Calculated properties

HSE06 gives ordered ScTe0.5S0.5 [P63/mmc, No. 194] a DOS within ~0.4 eV of E_F of 0.306 states/eV per atom.
LDA predicts that B-site Se (3-fold site) in Fe2UB6 [Immm, No. 71] (1 in 18) has a DOS within ~0.4 eV of E_F of 0.851 states/eV per atom, a spin polarization around the Fermi energy of 8.71 %, a net spin magnetic moment per cell of 1.966 μ_B and a largest local spin magnetic moment μ_spin of 0.746 μ_B.
r²SCAN+SOC gives In2Ag3AuNi6 [P3m1, No. 156] a DOS within ~0.4 eV of E_F of 0.982 states/eV per atom.
HSE06+D3(BJ) gives NbS2 [Cmcm, No. 63] (remark: doubtful: a missing or small moment may come from starting with too little spin, or none) a DOS within ~0.4 eV of E_F of 0.605 states/eV per atom.
PBEsol gives a 2D form of V2ZrTe6 a DOS within ~0.4 eV of E_F of 0.664 states/eV per atom, a spin polarization around the Fermi energy of 15.66 % and a largest local spin magnetic moment μ_spin of 0.930 μ_B.
r²SCAN predicts that Mn4VHf [F-43m, No. 216] (remark: doubtful) has a DOS within ~0.4 eV of E_F of 0.787 states/eV per atom, a spin polarization around the Fermi energy of 27.58 % and a largest local spin magnetic moment μ_spin of 2.326 μ_B.
r²SCAN+SOC predicts that Ca-site Na (8-fold site) in GaIr2Ca2Si [P4mm, No. 99] (1 in 8) has a DOS within ~0.4 eV of E_F of 0.349 states/eV per atom.
PBEsol gives a neutral Rh-on-La antisite in LaRuRhAs2 [I-4m2] (25-atom cell) a DOS within ~0.4 eV of E_F of 0.523 states/eV per atom.